DFT results

With r2SCAN+rVV10, we obtain for hexagonal cadmium monosulfide a B$_0$ of 63 GPa. In the lab, CdS (P63mc) shows a bulk modulus of 62 GPa (wurtzite, 298 K).

With GGA-PBE, we obtain for perovskite-type BRh₃Tm a B$_0$ of 189 GPa.

With GGA-PBE, we obtain for hexagonal TiCrGe [P$\bar{6}$2m, hexagonal] a B$_0$ of 138 GPa.

Calculations on tetragonal tin(IV) dichloride difluoride (SnCl$_2$F$_2$) [I4/mmm, tetragonal] with r2SCAN+rVV10 yield a B$_0$ of 27 GPa.

Calculations on Nd2CuZn [Pm-3m] with r²SCAN yield a B$_0$ of 60 GPa.

Calculations on trigonal Li$_3$LaBi$_2$ [P$\bar{3}$m1, trigonal] with r²SCAN yield a B$_0$ of 39 GPa.

Calculations on monoclinic yttrium oxytungstate (Y$_2$WO$_6$) [C2/m, monoclinic] with r²SCAN yield a B$_0$ of 123 GPa.

Calculations on orthorhombic chromium orthophosphate (CrPO$_4$) [Cmmm, orthorhombic] with r2SCAN+U yield a B$_0$ of 273 GPa.

With r²SCAN, we obtain for ScMnSi [P-62m] (no spin) a B$_0$ of 149 GPa.

Calculations on tetragonal Rb$_5$CuO$_2$S [P4/mmm, tetragonal] with r2SCAN+rVV10 yield a B$_0$ of 27 GPa.

Calculations on tetragonal SrCaS$_2$ [P4/mmm, tetragonal] with r2SCAN+rVV10 yield a B$_0$ of 58 GPa.

Calculations on monoclinic strontium metavanadate (SrV$_2$O$_6$) [C2/m, monoclinic] (non-spin-polarized) with r2SCAN+rVV10 yield a B$_0$ of 56 GPa.

Calculations on hexagonal Hf$_3$CoCu$_2$Al$_3$ [P$\bar{6}$2m, hexagonal] with r²SCAN yield a B$_0$ of 148 GPa.

Calculations on rhombohedral CeCoF$_6$ [R$\bar{3}$, rhombohedral] with r2SCAN+U yield a B$_0$ of 9 GPa.

Calculations on VOBr [Pmmn] with r2SCAN+rVV10 yield a B$_0$ of 45 GPa.

With r²SCAN, we obtain for hexagonal KLiPt [P6$_3$/mmc, hexagonal] a B$_0$ of 25 GPa.

Calculations on tetragonal PdPtSe$_2$ [P4$_2$/m, tetragonal] with r²SCAN yield a B$_0$ of 118 GPa.

With r²SCAN, we obtain for Sr2Pd2Cd [Immm] a B$_0$ of 55 GPa.

Calculations on rhombohedral magnesium carbodiimide (MgCN$_2$) [R$\bar{3}$m, rhombohedral] with r²SCAN yield a B$_0$ of 106 GPa.

Calculations on rhombohedral HfVF$_6$ [R$\bar{3}$, rhombohedral] with r2SCAN+U yield a B$_0$ of 7 GPa.

Calculations on tetragonal ScBeSiP [P4/nmm, tetragonal] with r²SCAN yield a B$_0$ of 97 GPa.

With r²SCAN, we obtain for orthorhombic YLi₂RbF₆ [Pmc2₁] a B$_0$ of 15 GPa.

With r²SCAN, we obtain for tetragonal BaBe$_2$P$_2$ [I4/mmm, tetragonal] a B$_0$ of 71 GPa.

Calculations on tetragonal CuHg$_2$InTe$_4$ [I$\bar{4}$2m, tetragonal] with r2SCAN+rVV10 yield a B$_0$ of 47 GPa.